Compound	Symmetry	Method	Remark	Result
A15 Ti₃Hg(321) slab	Pm-3n, No. 223	r2SCAN	-	surface energy 2.00 J/m²
Nb₅W₃	P4/mmm, No. 123	r2SCAN	-	magnetic moment 0.00 μB per atom
Tl₂ZnSnTe₄	I-42m, No. 121	r2SCAN	-	formation energy -0.39 eV per atom
Nb₅Ga(100) slab	Cmmm, No. 65	r2SCAN	-	surface energy 2.24 J/m²
LaDyO₃	Pnma, No. 62	HSE06	4f levels left out	calculated least direct gap 6.31 eV
P₂Se₅	P2₁/c, No. 14	r2SCAN+rVV10	-	formation energy -0.03 eV per atom
ScWC₂	I4₁/amd, No. 141	r2SCAN	-	magnetic moment 0.00 μB per atom
Sc₅Si₆	Cmmm, No. 65	r2SCAN	-	ratio of the second-greatest to the greatest of the three principal plasma energies 0.53; share of sunlight that a flat surface absorbs 47 %; transmittance of daylight through a film 10 nm thick 25 %; plasmonic quality −ε1/ε2 at 633 nm 0.00; reflectance at 633 nm 53 %; contrast of the reflectance between polarisations at 633 nm 4 points